| crystal | space group | case | method | remark | result |
|---|---|---|---|---|---|
| Co2Pt4CuAl (010) | Cm | slab thickness = 4.1 Å | r2SCAN | - | E_surf 1.9 J/m2 |
| Ga2S2Te | I41md | Co_Ga, 1 out of 16 | HSE06 | - | length of lattice vector a 7.164 Å; lattice constant c 10.32 Å; mean distance between the dopant and its 4 nearest neighbours 2.405 Å; ΔV/V (per-atom volumes) 0.415 % |
| RuNiSi | - | (001) surface slab, approximately 10 Å thick, indexed in the ordered unit cell, with Ir on the outermost Ni sites | HSE06 | - | work function Φ 4.9 eV |
| Ca2Zn2Bi3 | P-1 | - | HSE06 | - | density of electronic states g(E) within roughly 0.4 eV on either side of the Fermi level 0.065 states/eV per atom |
| Sc6BSe5 | C2/m | - | r2SCAN | - | density of electronic states g(E) within roughly 0.4 eV on either side of the Fermi level 0.435 states/eV per atom |
| Ca2MgPt2 (100) | Immm | slab thickness = 4.3 Å | r2SCAN+rVV10+SOC | doubtful: it includes the strain energy of another functional's geometry | E_surf 1.1 J/m2 |
| Ta2MoCN2 | Pm | - | HSE06 | - | calculated band gap 0.0 eV |
| TiPdGe | P-6m2 | - | r2SCAN | - | E_form -0.7 eV per atom |
| CdAl2Te4 | P-42m | Mg substituting for Al, 1 in 8 | LDA | doubtful: it includes the strain energy of another functional's geometry | substitutional energy 0.1 eV |
| Zr4Nb2C3N3 | C2/m | Hf_Zr, 1 out of 12 | r2SCAN | - | length of lattice vector a 5.635 Å; cell parameter along the b axis 9.684 Å; lattice constant c 5.617 Å; mean distance between the dopant and its 6 nearest neighbours 2.276 Å; ΔV/V (per-atom volumes) -0.215 % |
| Ti3Si | Cmcm | Al_Si, 1 out of 8 | r2SCAN | - | substitutional energy 0.8 eV |
| Al3P2As | P21 | C_P (site 2 of 2), 1 out of 16 | r2SCAN | doubtful | substitutional energy 2.6 eV |